[r2SCAN meta-GGA] MgCrON (space group P4/mmm, #123): absolute value of the nuclear quadrupole coupling constant of chromium = 52.6 MHz, highest Cr NQR frequency = 26.3 MHz, main component Vzz of the EFG tensor at O = -9.31 ×10²¹ V/m², quadrupole asymmetry parameter for oxygen = 0.00, absolute value of the nuclear quadrupole coupling constant of oxygen = 5.76 MHz, highest O NQR frequency = 1.73 MHz
[r2SCAN meta-GGA] Pd5ZnP (space group P4/mmm, #123): ⟨ε2^inter⟩ (800–2500 nm) = 32
[r2SCAN meta-GGA] CaAuGa2Al (space group Imm2): CIE L* = 82, CIE a* = -2, yellowness (b*) = 2, CIELAB chroma C* = 2
[r2SCAN meta-GGA] IrPdZn5 (space group P4/mmm, #123): density of states at the Fermi level = 0.31 per eV per atom
[r2SCAN meta-GGA] Sc3Au4Ga2 (space group C2/m, #12): nearest-neighbour bond length d(Au–Ga) = 2.51 Å, nearest-neighbour bond length d(Sc–Au) = 2.92 Å
[r2SCAN meta-GGA] Rh3S8 (space group R-3, #148): average Bader volume of Rh = 14.2 Å³, average Bader volume of S = 17.7 Å³
[r²SCAN+rVV10] RbNa2TlBr6 (space group R3): effective mass of holes in the a–b plane = 4.8 m₀, mh* along c = 28 m₀
[r²SCAN+rVV10] Tl2S (space group P31m, #157): electron effective mass m* = 0.50 m₀
[r2SCAN meta-GGA] PuGe2 (space group I4_1/amd, #141): density of states at the Fermi level = 0.62 per eV per atom
[r²SCAN+rVV10] La7PdCl12 (space group P-1, #2): convex hull distance ΔE_hull = 75 meV atom⁻¹, cohesion energy = 4.81 eV/atom, volumetric mass density = 4.22 g/cm³
[r2SCAN meta-GGA] Y2MgIr3Ge4 (space group P-4m2, #115): ratio of absorption cross-section to particle volume for a small sphere suspended in water at wavelengths of 400 to 700 nm = 22 μm²/μm³, ratio of absorption cross-section to particle volume for a small sphere suspended in water at wavelengths of 700 to 1350 nm = 6.3 μm²/μm³
[r²SCAN+U] PaGeV2O8 (space group Cmm2, #35): formation energy per atom = -2.68 eV/atom